DFT results

Task: estimate the hybrid DFT (HSE06) result for Ag$_{\mathrm{Cu}}$ (site 1 of 2) in FrRbCu$_{2}$Te$_{2}$ (Cm, monoclinic) (1-in-12 replacement).
Answer: substitutional energy 0.2 eV